First-principles data

(010)-oriented GaInSb2 surface (space group Cm), thickness t = 8.6 Å | LDA | DOS within ~0.2 eV of E_F: 0.337 states/eV per atom
Ir2P, (111) film, about 10 Å thick, with Ru for the outermost Ir | revPBE | DOS within ~0.2 eV of E_F: 0.799 states/eV per atom